Simulation summary

compound & symmetry & system & method & remark & surface energy per unit area [J m-2] \\
\hline
Ga$_2$Al$_3$(10$\bar{1}$1) slab & R$\bar{3}$m & 7.5 Å thin film & HISS & doubtful: it includes the strain energy of another functional's geometry & 0.75 \\
Ta$_5$Pd(010) slab & Cmmm & 13.5 Å thin film & PET-MAD-S 1.6 (machine-learned potential) & - & 2.97 \\
In$_3$Se$_2$(10$\bar{1}$1) slab & R$\bar{3}$m & 10.5 Å thin film & DFT (PBEsol) & - & 0.50 \\
Sc2Zn2O5 & P-3m1 & (10-10) surface, 5.5 Å film & SevenNet-l3i5 (machine-learned potential) & - & 0.64 \\
CoTi2Ge2 & P4/mbm & (100) surface, 9.1 Å film & DFT (r2SCAN) & - & 1.87 \\
CaBi$_2$O$_4$(001) slab & C2/m & 12.2 Å thin film & r²SCAN+D3(BJ)-ATM & - & 0.36 \\
Ti5Ru & P63/mmc & (10-10) surface, 14.1 Å film & PET-OMat-S (machine-learned potential) & - & 1.59 \\
NiCu$_3$(11$\bar{2}$0) slab & P$\bar{6}$m2 & 5.0 Å thin film & DFT (r2SCAN) & doubtful: it includes the strain energy of another functional's geometry & 1.97 \\